First-principles data

Al1 Au1 Se2, isolated sheet, +0.75% biaxial strain in its plane / rSCAN / total energy per atom referenced to zero strain: 0.770 meV atom⁻¹ / mean in-plane 2D stress (positive = tensile): 0.384 N/m
AlMoCo6 in P-6m2, -0.8% biaxial strain in the (11-20) plane / SevenNet-l3i5 (machine-learned potential) / total energy per atom referenced to zero strain: 1.222 meV atom⁻¹ / ⟨σ∥⟩ (tension positive): -2.125 GPa